Computed values

Formula; Space group; Case; Theory; Remark; Result
ordered AlSb0.125As0.875; F-43m, cubic; Na_i, ordered structure, atoms exchanged with the bulk elements; r2SCAN with HSE06 band edges; "a lower state may be missing; not checked against measurements"; "formation energy with the Fermi level at midgap 0.54 eV; favoured charge state with the Fermi energy at the middle of the band gap 1 e"
Al2MgO4 spinel; Fd-3m, cubic; Sn_Mg, chemical potentials referenced to the elemental phases; rev-vdW-DF2 with HSE06 band edges; not checked against measurements; "formation energy with the Fermi level at midgap 5.20 eV; favoured charge state with the Fermi energy at the middle of the band gap 2 e"
ordered Mg0.5Zn0.5O; Pmc21, orthorhombic; Y_Mg, ordered structure, atoms exchanged with the bulk elements; HSE06; "a hybrid suits this metal reservoir poorly; not checked against measurements"; "formation energy with the Fermi level at midgap -2.41 eV; favoured charge state with the Fermi energy at the middle of the band gap 1 e; charge-state +1 formation energy (E_F at the VB maximum) -4.34 eV"
sphalerite (SZn); -; C_S, chemical potentials referenced to the elemental phases; rev-vdW-DF2 with HSE06 band edges; not checked against measurements; "formation energy with the Fermi level at midgap 5.38 eV; favoured charge state with the Fermi energy at the middle of the band gap -1 e"
ZrSiO4; I41/amd; Ta on Zr's site, with the pure elements as reservoirs; r2SCAN with HSE06 band edges; not checked against measurements; "formation energy with the Fermi level at midgap 2.20 eV; favoured charge state with the Fermi energy at the middle of the band gap 1 e"
HfZrO4; P21; Pb on Zr's site, an ordered alloy, with the pure elements as reservoirs; r2SCAN with HSE06 band edges; not checked against measurements; "formation energy with the Fermi level at midgap 8.64 eV; favoured charge state with the Fermi energy at the middle of the band gap 0.00 e"
ordered Mg0.75Cd0.25Te; P-43m, cubic; O_Te, ordered structure, atoms exchanged with the bulk elements; HSE06; not checked against measurements; "formation energy with the Fermi level at midgap -1.53 eV; favoured charge state with the Fermi energy at the middle of the band gap 0.00 e; charge-state 0 formation energy (E_F at the VB maximum) -1.53 eV; charge-state -1 formation energy (E_F at the VB maximum) 1.08 eV; charge-state -2 formation energy (E_F at the VB maximum) 3.71 eV"
ferroelectric Bi2O9SrTa2; -; Ce_Ta, chemical potentials referenced to the elemental phases; rev-vdW-DF2 with HSE06 band edges; not checked against measurements; "formation energy with the Fermi level at midgap 1.40 eV; favoured charge state with the Fermi energy at the middle of the band gap -1 e"
SeZn; -; Ar_i, chemical potentials referenced to the elemental phases; HSE06; "a lower state may be missing; not checked against measurements"; "formation energy with the Fermi level at midgap 4.12 eV; favoured charge state with the Fermi energy at the middle of the band gap 0.00 e; charge-state +2 formation energy (E_F at the VB maximum) 2.78 eV; charge-state 0 formation energy (E_F at the VB maximum) 4.12 eV"
InSb; -; Ar_i, chemical potentials referenced to the elemental phases; HSE06; "an unsure finite-size correction; a lower state may be missing; not checked against measurements"; "formation energy with the Fermi level at midgap 2.46 eV; favoured charge state with the Fermi energy at the middle of the band gap 0.00 e; charge-state 0 formation energy (E_F at the VB maximum) 2.46 eV"
ordered Ga0.25Al0.75P; P-43m, cubic; Cu_Ga, ordered structure, atoms exchanged with the bulk elements; r2SCAN with HSE06 band edges; not checked against measurements; "formation energy with the Fermi level at midgap 2.25 eV; favoured charge state with the Fermi energy at the middle of the band gap -1 e"
ordered GeSe0.25S0.75; P-1, triclinic; Ca_Ge, ordered alloy, site 2i, nearest neighbors S ×3, mean distance 2.44 Å, μ set to pure-element values; r2SCAN+rVV10 with HSE06 band edges; not checked against measurements; "formation energy with the Fermi level at midgap -3.80 eV; favoured charge state with the Fermi energy at the middle of the band gap 0.00 e"
ordered In0.25Al0.75P; P-43m, cubic; Co_In, ordered structure, atoms exchanged with the bulk elements; HSE06; "a hybrid suits this metal reservoir poorly; not checked against measurements"; "formation energy with the Fermi level at midgap 0.40 eV; favoured charge state with the Fermi energy at the middle of the band gap -1 e; charge-state +1 formation energy (E_F at the VB maximum) 1.24 eV; charge-state 0 formation energy (E_F at the VB maximum) 1.30 eV; charge-state -1 formation energy (E_F at the VB maximum) 1.60 eV"
ordered In0.25Al0.75As; P-43m, cubic; Bi_As, ordered structure, atoms exchanged with the bulk elements; rev-vdW-DF2 with HSE06 band edges; not checked against measurements; "formation energy with the Fermi level at midgap 1.48 eV; favoured charge state with the Fermi energy at the middle of the band gap 0.00 e"
O2Zr; P42/nmc, tetragonal; Si_O, chemical potentials referenced to the elemental phases; HSE06; "an unsure finite-size correction; not checked against measurements"; formation energy with the Fermi level at midgap 0.12 eV
zinc-blende GaP; F-43m; Bi on P's site, with the pure elements as reservoirs; rev-vdW-DF2 with HSE06 band edges; not checked against measurements; "formation energy with the Fermi level at midgap 1.93 eV; favoured charge state with the Fermi energy at the middle of the band gap 0.00 e"
hawleyite (CdS); -; Cd-site vanadium, chemical potentials referenced to the elemental phases; HSE06; "a hybrid suits this metal reservoir poorly; not checked against measurements"; "formation energy with the Fermi level at midgap -1.36 eV; favoured charge state with the Fermi energy at the middle of the band gap 1 e; charge-state +1 formation energy (E_F at the VB maximum) -2.41 eV; charge-state 0 formation energy (E_F at the VB maximum) -0.64 eV"
wurtzite BeO; P63mc, hexagonal; Cd_Be, chemical potentials referenced to the elemental phases; rev-vdW-DF2 with HSE06 band edges; "not converged with the cell's size; not checked against measurements"; "formation energy with the Fermi level at midgap 6.80 eV; favoured charge state with the Fermi energy at the middle of the band gap 0.00 e"
ordered ZnSe0.25S0.75; P-43m, cubic; Pt_i, ordered structure, atoms exchanged with the bulk elements; rev-vdW-DF2 with HSE06 band edges; "a lower state may be missing; not checked against measurements"; "formation energy with the Fermi level at midgap 2.45 eV; favoured charge state with the Fermi energy at the middle of the band gap 0.00 e"
luzonite Ga0.75Al0.25As; -; Au_Ga, ordered structure, atoms exchanged with the bulk elements; HSE06; not checked against measurements; "formation energy with the Fermi level at midgap 2.31 eV; favoured charge state with the Fermi energy at the middle of the band gap -2 e; charge-state -1 formation energy (E_F at the VB maximum) 3.17 eV; charge-state -2 formation energy (E_F at the VB maximum) 3.98 eV"
CN4Si2; Aea2, orthorhombic; Fe_C, chemical potentials referenced to the elemental phases; r2SCAN with HSE06 band edges; "not converged with the cell's size; not checked against measurements"; "formation energy with the Fermi level at midgap 3.98 eV; favoured charge state with the Fermi energy at the middle of the band gap 0.00 e"
ordered Ga0.5Al0.5Sb; P-4m2, tetragonal; N_Sb, ordered structure, atoms exchanged with the bulk elements; rev-vdW-DF2 with HSE06 band edges; not checked against measurements; "formation energy with the Fermi level at midgap 0.27 eV; favoured charge state with the Fermi energy at the middle of the band gap 0.00 e"
Ga7AlAs8; F-43m; Sn on Ga's site, an ordered alloy, on the 4a site with 4 As neighbours at a mean 2.46 Å, with the pure elements as reservoirs; rev-vdW-DF2 with HSE06 band edges; not checked against measurements; "formation energy with the Fermi level at midgap 0.94 eV; favoured charge state with the Fermi energy at the middle of the band gap 1 e"
MgZn7Se8; F-43m; Nb on Zn's site, an ordered alloy, on the 4b site with 4 Se neighbours at a mean 2.47 Å, with the pure elements as reservoirs; r2SCAN with HSE06 band edges; not checked against measurements; "formation energy with the Fermi level at midgap 1.41 eV; favoured charge state with the Fermi energy at the middle of the band gap 1 e"